We ran GGA-PBE on the (101̄1) surface plane of mitrofanovite Pt₃Te₄ (10.3 Å film) and found that its mean NN distance is 2.628 Å, its distance between the top and bottom atomic planes of the slab is 9.654 Å and its minimum distance between any two atoms is 2.596 Å.
We ran GGA-PBEsol on the (010) surface of InGaAl2N4 (Cm) (8.1 Å film) and found that its mean NN distance is 1.891 Å, its distance between the top and bottom atomic planes of the slab is 6.842 Å and its minimum distance between any two atoms is 1.801 Å.